First-principles data

Crystal	Case	Theory	Remark	Result
AlClI* dissociation to AlI* + Cl* on the (110) face of Al-terminated D0₂₃ (ZrAl3-type) ZrAl3	-	optB88-vdW//rev-vdW-DF2	this method puts whole depositions too far uphill	reaction energy for separately adsorbed reactants and products 0.13 eV
gallium nitride	Fe-Li pair (Fe_{Ga}–Li_{i}), net charge +1, electron spin 5/2, roughly Cs local symmetry	DD-PBE0 on HSE06 geometries	-	sum of Fe atomic spin populations 4.07 electrons; sum of Ga atomic spin populations 0.11 electrons; sum of Li atomic spin populations 0.01 electrons; sum of N atomic spin populations 0.80 electrons